{"compound": "Ti₂N", "space_group": "P4₂/mnm", "system": "diffusion of interstitial Ta", "method": "DFT-r2SCAN", "local magnetic moment on Ta in the transition state [μB]": 0.0, "defect relaxation volume in the saddle-point configuration [Å3]": 15.7, "minimum Ta-Ti distance at the transition state [Å]": 2.32, "minimum Ta-N distance at the transition state [Å]": 2.39}
{"compound": "RuAl", "space_group": "Pm3̄m", "system": "Ta on Ru's site at the top of the slip by [001] on (110)", "method": "DFT-r2SCAN", "remark": "this method probably overstates the magnetism", "μ(Ta) at the nearest site to the fault plane [μB]": 0.01, "magnetic moment of Ta far from the fault [μB]": 0.00}